{"formula": "monoclinic NiPt3Co2", "sg": "C2/m, monoclinic", "case": "(001) in-plane biaxial strain of -1%", "xc": "DFT-PBEsol", "lattice parameter along the a axis [Å]": 13.57, "b lattice parameter [Å]": 2.641, "c-axis lattice parameter [Å]": 4.528, "theoretical density [g cm⁻³]": 16.33, "average distance from each atom to its closest neighbor [Å]": 2.572, "d_min(Co–first shell) [Å]": 2.554}
{"formula": "rhombohedral magnesium silicon arsenide", "sg": "R-3m, rhombohedral", "xc": "DFT-PBEsol", "lattice parameter along the a axis [Å]": 3.626, "c-axis lattice parameter [Å]": 19.67, "theoretical density [g cm⁻³]": 4.498, "average distance from each atom to its closest neighbor [Å]": 2.598, "d_min(Mg–first shell) [Å]": 2.798, "maximum first-shell Mg–neighbour separation r_max [Å]": 2.798}
{"formula": "rhombohedral ordered Sc0.6In0.4N", "sg": "R-3m, rhombohedral", "case": "(0001) in-plane biaxial strain of -1.5%", "xc": "DFT-PBE", "lattice parameter along the a axis [Å]": 3.215, "c-axis lattice parameter [Å]": 39.63, "theoretical density [g cm⁻³]": 6.103, "average distance from each atom to its closest neighbor [Å]": 2.259, "d_min(Sc–first shell) [Å]": 2.238, "maximum first-shell Sc–neighbour separation r_max [Å]": 2.269}
{"formula": "cubic hafnium(IV) sulfide", "sg": "Fd-3m, cubic", "case": "(111) in-plane biaxial strain of -2%", "xc": "DFT-PBE", "lattice parameter along the a axis [Å]": 10.27, "theoretical density [g cm⁻³]": 5.957, "average distance from each atom to its closest neighbor [Å]": 2.541, "d_min(S–first shell) [Å]": 2.535, "maximum first-shell S–neighbour separation r_max [Å]": 2.551, "strain component in the direction normal to (111) [%]": 0.791, "lab value": "unstrained HfS2 (P-3m1): density = 6.03 g/cm³"}